PtCo3N (#221) | PBEsol+DMFT | largest long-lived d-shell local moment in the paramagnetic state: 0.892 μ_B | highest instantaneous on-site magnetic moment of the d electrons: 1.652 μ_B | effective mass enhancement: 2.437
AlIn5Sb4As2 (#156) | PET-MAD-S 1.6 (machine-learned potential) (remark: without LO-TO splitting) | highest phonon wavenumber at q = 0 (without LO–TO splitting): 316 1/cm
xenon (#194), under 3 GPa pressure | r²SCAN+D3(BJ) | atomic volume: 44.1 Å3/atom
Al2AsSb (#115), [110] axis strained uniaxially by -1% | PBEsol on HSE06 bands+SOC | electron mobility averaged over all directions at 300 K: 1657 cm2/V·s | electron mobility along the stress direction at 300 K: 1678 cm2/V·s | mean electron mobility transverse to the applied stress at 300 K: 1647 cm2/V·s | hole mobility at 300 K averaged over x, y and z: 639.9 cm2/V·s | 300 K mobility of holes in the loading direction: 797.5 cm2/V·s | average hole mobility perpendicular to the stress at 300 K: 561.2 cm2/V·s
AlZnCuCa (#160) | PET-MAD-S 1.6 (machine-learned potential) | softest optical mode frequency at q = 0 (negative if unstable): 114.8 1/cm
MgSnO3 (Imma) | LDA | calculated energy gap: 1.41 eV [observed: MgSnO3 (phase not stated): optical gap 3.38 eV (film, direct allowed, spray-deposited from 1:1 Mg:Sn solution, annealed at 500 C, Tauc plot)]
GaCdSbTe (#160) | LDA | softest optical mode frequency at q = 0 (negative if unstable): 34.11 1/cm
VNb3 (Fm-3m) | r2SCAN | bulk resistivity at room temperature: 29.1 μΩ-cm
Sc6YInO12 (R-3) | r2SCAN | softest optical mode frequency at q = 0 (negative if unstable): 114.7 1/cm
NaLiSe (R-3m) | MACE-MPA-0 (machine-learned potential) | softest optical mode frequency at q = 0 (negative if unstable): -53.28 1/cm
V2CO (#160) | PBEsol | softest optical mode frequency at q = 0 (negative if unstable): 240.5 1/cm | ρ_ab (phonon-limited, 300 K): 44.69 μΩ-cm | c-axis resistivity due to electron-phonon scattering at 300 K: 79.09 μΩ-cm | electron-phonon coupling strength λ: 1.183 | electronic MFP λ_e (T = 300 K): 1.569 nm
Mg3Pd2Ag3 (P-62m) | SevenNet-0 (machine-learned potential) | VRH shear modulus G: 23.66 GPa | Hill Young's modulus E_H: 64.26 GPa | stiffness matrix element C11: 122.3 GPa | stiffness matrix element C12: 68.52 GPa | stiffness matrix element C13: 57.41 GPa | stiffness matrix element C33: 85.28 GPa